DFT results

When Ba<sub>5</sub>Pd<sub>2</sub>Bi (I4/mcm) is calculated with r2SCAN meta-GGA, the logarithmic derivative of the magnetic moment with respect to volume is 2.27 and the incompressibility K is 23.9 GPa.

When Ir<sub>4</sub>PtAl<sub>5</sub> (P4/mmm) is calculated with r2SCAN meta-GGA, the average QTAIM charge of Ir is -2.34 e, the average QTAIM charge of Pt is -1.92 e and the average QTAIM charge of Al is 2.26 e.